Simulation summary

MoCl5 adsorbed on a full inhibitor layer of ethanol (bound by EtOH → C2H5O* + ½ H2; 4.2 per nm²), less one molecule per cell, on bare Pt(111) slab (1.67 nm² supercell) was studied in r2SCAN+rVV10, where its shortest distance from the molecule's Cl to the surface's Pt equals 2.38 Å, its shortest distance from the molecule's Mo to an inhibitor's O equals 2.24 Å, its height of the precursor's Mo above the undisturbed layer's top heavy atom equals 1.0 Å and its net Bader charge of the adsorbed molecule equals -0.66 e.